DFT results

compound & case & theory & remark & result \\
\hline
(100) face of cubic TaN carrying 5.2 adsorbed hydrogen atoms per nm², with no adsorbates beforehand & reaction H(g) → H(surface), 0.77 nm² supercell & r2SCAN+rVV10 & not checked against measurements; r2SCAN+rVV10's magnetism here may be an artefact; the slab may be too thin; the starting surface has a lower form & mean energy of reaction for building up this coverage from zero -2.74 eV \\
hydroxylated monoclinic ZrO2(001), with 7.5 bridging OH per nm², after replacing 1.9 OH per nm² by Cl & reaction OH(surface) + 1/2 Cl2(g) → Cl(surface) + 1/2 O2(g) + 1/2 H2(g), 1.07 nm² cell & HSE06//r2SCAN+rVV10 & not checked against measurements & mean energy of reaction for building up this coverage from zero 1.64 eV \\
rutile-type GeO2(110) slab with 2.8 HF per nm² adsorbed on its originally bare surface & reaction HF(g) → HF(surface, split or whole), 1.07 nm² supercell & r2SCAN+rVV10 & not checked against measurements; sensitive to the slab's thickness & mean energy of reaction for building up this coverage from zero -1.90 eV; avg. reaction energy, initial coverage 1.9 nm⁻², final coverage as stated -1.82 eV \\
initially bare GaN(10-10), after adsorbing 2.0 Cl per nm² & reaction Cl(g) → Cl(surface), 0.99 nm² cell & rev-vdW-DF2//r2SCAN+rVV10 & not checked against measurements & mean energy of reaction for building up this coverage from zero -2.78 eV \\
initially clean Ru(10-10) after adsorption of 4.4 Br atoms per nm² & reaction Br(g) → Br(surface), 0.92 nm² supercell & rev-vdW-DF2//r2SCAN+rVV10 & r2SCAN+rVV10 missed its lab check; r2SCAN+rVV10's magnetism here may be an artefact & mean energy of reaction for building up this coverage from zero -3.78 eV \\
Cl-adsorbed AlN(10-10) (θ = 13.0 Cl/nm², initially adsorbate-free surface) & reaction HCl(g) → Cl(surface) + 1/2 H2(g), 0.93 nm² supercell & RPBE//r2SCAN+rVV10 & not checked against measurements; a rebuilt layer, which a real surface needn't reach & mean energy of reaction for building up this coverage from zero -0.06 eV \\
initially bare Si(111), with adatoms and rest atoms (2×2), after adsorbing 2.0 HCl per nm² & reaction HCl(g) → HCl(surface, split or whole), 1.53 nm² cell & HSE06//r2SCAN+rVV10 & r2SCAN+rVV10 missed its lab check on metals; a rebuilt layer, which a real surface needn't reach & mean energy of reaction for building up this coverage from zero -2.92 eV; avg. reaction energy, initial coverage 0.7 nm⁻², final coverage as stated -2.90 eV \\
initially clean Rh(111) after adsorption of 16.1 F atoms per nm² & reaction F(g) → F(surface), 0.75 nm² supercell & rev-vdW-DF2//r2SCAN+rVV10 & r2SCAN+rVV10 missed its lab check; a rebuilt layer, which a real surface needn't reach; r2SCAN+rVV10's magnetism here may be an artefact & mean energy of reaction for building up this coverage from zero -3.36 eV \\